Simulation summary

Compound & Space group & Method & E_f [eV atom⁻¹] \\
\hline
Ba3Bi4In2 & C2/m & MACE-MPA-0 (machine-learned potential) & -0.65 \\
Nb2P4Si4TaW & I4mm & r²SCAN & -0.58 \\